DFT results

At the r2SCAN molecular dynamics level, one impact of a neutral 25 eV C atom on bare Si(100), with buckled dimers (p(2×2)) (incident along the normal, on a line that passes 1.79 Å from Si at the top and 0.84 Å from Si 1.4 Å below the top, slab at 0 K, at the moment of the greatest force on the projectile) (remark: one trajectory, not a mean) shows a total force on the impinging particle of 59.7 eV/Å, a distance r from the incident particle to the nearest Si atom of 1.21 Å, a projectile position along the inward surface normal, with the highest host atom as zero of 0.66 Å and a projectile KE of 15.45 eV.
According to r2SCAN molecular dynamics, one impact of a neutral 15 eV Ar atom on monolayer of WSe2 (incident along the normal, aimed at a point 0.1 Å from the highest atom, which is Se, on a line that passes 0.10 Å from Se at the top and 1.81 Å from W 1.7 Å below the top, slab at 0 K, at the moment of the greatest force on the projectile) (remark: one trajectory, not a mean) has a total force on the impinging particle of 27.0 eV/Å, a distance r from the incident particle to the nearest Se atom of 1.75 Å, a projectile position along the inward surface normal, with the highest host atom as zero of -1.62 Å and a projectile KE of 2.34 eV.
At the r2SCAN molecular dynamics level, one impact of a neutral 50 eV Ar atom on a-Si3N4 with F and NH after structural rearrangement (off-normal angle 30°, line of incidence missing N at 1.0 Å below the top by 0.63 Å and H at 0.8 Å below the top by 1.27 Å, substrate at 0 K, at the time of maximum projectile force) (remark: one trajectory, not a mean; a learned potential made the glass) shows a total force on the impinging particle of 34.9 eV/Å, a distance r from the incident particle to the nearest N atom of 1.56 Å and a projectile KE of 29.60 eV.
According to r2SCAN molecular dynamics, one impact of a neutral 25 eV Ar atom on α-cristobalite SiO2(101) surface with 4.9 Cl atoms per nm² (straight down the normal, aimed 1.52 Å off the Cl atom sitting 1.5 Å above the top and 1.48 Å off the Si atom sitting 0.5 Å below the top, slab at 0 K, at the point of strongest force on the projectile) (remark: one trajectory, not a mean) has a total force on the impinging particle of 14.7 eV/Å, a distance r from the incident particle to the nearest Cl atom of 1.95 Å, a projectile position along the inward surface normal, with the highest host atom as zero of -2.33 Å and a projectile KE of 16.11 eV.
According to r2SCAN molecular dynamics, one impact of a neutral 25 eV H atom on bare amorphous Al2O3 (incident along the normal, aimed at a point 0.1 Å from the highest Al atom, on a line that passes 0.10 Å from Al 0.5 Å below the top and 1.69 Å from O at the top, slab at 0 K, at the moment of the greatest force on the projectile) (remark: one trajectory, not a mean; a learned potential made the glass) has a total force on the impinging particle of 93.3 eV/Å, a distance r from the incident particle to the nearest Al atom of 0.69 Å, a projectile position along the inward surface normal, with the highest host atom as zero of -0.17 Å and a projectile KE of 0.57 eV.
At the r2SCAN molecular dynamics level, one impact of a neutral 50 eV Ar atom on fluorinated (-111)-oriented surface of monoclinic-phase HfO2 with fluorine at 18.3 atoms per square nanometre (incident at 75° from the normal, on a line that passes 1.62 Å from F 0.6 Å above the top and 1.93 Å from F 1.8 Å above the top, slab at 0 K, at the moment of the greatest force on the projectile) (remark: one trajectory, not a mean) shows a total force on the impinging particle of 21.8 eV/Å, a distance r from the incident particle to the nearest F atom of 1.64 Å, a projectile position along the inward surface normal, with the highest host atom as zero of -2.38 Å and a projectile KE of 38.19 eV.